## BaScSiF in P4/nmm, No. 129, -1.5% biaxial strain in the (100) plane
HISS results
remark: without LO-TO splitting
highest zone-center phonon: 333 cm⁻¹

## Mn2CoZn in P4mm, +1.5% biaxial strain in the (100) plane, other dimensions held
r2SCAN results
remark: without LO-TO splitting
highest zone-center phonon: 248 cm⁻¹